Calculated properties

r²SCAN predicts that orthorhombic Rb2IBrF2 [Cmcm] has a m_e* of 1.02 mₑ.

r2SCAN+rVV10 gives a neutral Ag vacancy in Ca2AgO6At [R3] (40-atom cell) (remark: doubtful) a total spin moment m_s of the cell of 0.333 μB and a highest spin moment of any atom of 0.058 μB.

OFR2 predicts that Pb substituting for In (site 1 of 2) in YZnIn6 [P4/mmm] (1 in 24) has a density of states within about 0.4 eV of the Fermi energy of 0.489 states/eV per atom.

HLE17 predicts that a (100) film of Rb2PBr5 (about 12 Å thick (on the ordered crystal's own axes), with Cl for the outermost Br) has a conduction band minimum below the vacuum level of 4.53 eV.

PET-OMat-S (machine-learned potential) predicts that cubic PtPdCu2 [Fm-3m] has a volume per atom of 13.7 Å^3/atom.

r²SCAN gives the cubic ScRhCuAl (110) surface [F-43m] (10.9 Å film) a surface energy per unit area of 1.48 J/m2.

r2SCAN+D3(BJ) predicts that boron at the nitrogen position (site 2 of 2) in orthorhombic AgC4N3 [Ima2] (16.7% B) (remark: doubtful) has a unit cell dimension b of 11.34 Å, a lattice constant c of 5.412 Å and a relative change in mean atomic volume of 5.653 %.

PBEsol predicts that Ag substituting for Cd in MgCd2O3 [Cmc21] (1 in 12) has a substitution energy E_sub of 2.98 eV.